Computed values

| crystal | symmetry | case | functional | onset energy of strong light absorption (abs. coeff. 10/μm) [eV] | reflectivity at 589 nm [%] | index of refraction at 589 nm | imaginary part of the refractive index at 589 nm | index of refraction at 193 nm | imaginary part of the refractive index at 193 nm | lab value |
|---|---|---|---|---|---|---|---|---|---|---|
| tetragonal Si | P4_2/mnm, #136 | - | LC-ωPBE | 6.787 | 17.51 | 2.439 | 0.000 | 3.378 | 0.003 | Si (Fd-3m): refractive index 3.42 (at 4000 nm) |
| BeO | P42/mnm | +2% biaxial strain in the (100) plane | HSE06 | 9.599 | 5.723 | 1.629 | 0.000 | 1.727 | 0.000 | unstrained BeO (bromellite (wurtzite type), P63mc): refractive index 1.719 (at 589 nm) |
| CsMg3ZnPAs2 | Pmm2 | -1.5% biaxial strain in the (010) plane, other dimensions held | SCAN0 | 3.754 | 21.02 | 2.693 | 0.000 | 2.029 | 2.510 | - |
| triclinic Cs2H2SSe | P-1, #2 | - | revPBE0 | 5.454 | 6.425 | 1.679 | 0.000 | 2.006 | 0.420 | - |
| trigonal Na2BeGeAs2 | P3m1, #156 | - | r²SCAN0 | 3.001 | 25.33 | 3.026 | 0.000 | 2.768 | 2.126 | - |
| SrAsH | R3m | +0.75% biaxial strain in the (0001) plane | r2SCAN | 2.219 | 28.58 | 3.279 | 0.237 | 1.830 | 1.868 | - |
| Ca3Mg2Cu2As4 | P-3m1 | - | LDA | 1.808 | 48.19 | 4.984 | 1.635 | 1.112 | 2.155 | - |
| monoclinic OsO4 | C2/c, #15 | at 1.5 GPa | r²SCAN+D3(BJ) | 3.551 | 18.36 | 2.499 | 0.000 | 2.183 | 1.633 | - |